First-principles data

1. RhZnAl4 in I4_1/amd: r2SCAN+rVV10 near-Fermi-level density of states (DOS, window half-width ≈ 0.4 eV) 0.357 states/eV per atom